Simulation summary

the gas-phase reaction Zr(SiH3)(OMe)3 → Zr(OMe)3 + SiH3 by PBE0-D3(BJ) -> Zr-Si bond length to the leaving ligand in the reactant 2.775 angstrom, total Wiberg-Mayer bond order to the leaving ligand 0.84, relaxed stretching force constant of the bond being broken 102 N/m, Bader fragment charge of the leaving ligand before dissociation -0.50 e, electronic dissociation energy with fragments kept at their geometries in the reactant 278 kJ mol⁻¹